{"compound": "gallium(III) nitride (GaN)", "system": "defect pair of aluminum replacing gallium and indium replacing gallium, charge 0, atom: N with 1 Al at 1.87 Å, 2 Ga at 1.93 to 1.94 Å and 1 In at 2.11 Å, 1.9 Å from the defect", "method": "r2SCAN ΔSCF", "remark": "such values missed their lab check", "core-level N 1s binding-energy shift (relative to the perfect crystal) [eV]": -0.25, "initial-state part of the N 1s shift (relative to the perfect crystal) [eV]": -0.33, "final-state (screening) part of the N 1s shift (relative to the perfect crystal) [eV]": 0.08}
{"compound": "bare TiN(100)", "system": "reaction CoCp(CO)2 → Co(C5H5)(CO)* + CO* (dissociative adsorption), 1.16 nm² cell", "method": "r2SCAN+rVV10", "remark": "not checked against measurements", "reaction energy (from the separated reactants to the product) [eV]": -1.07}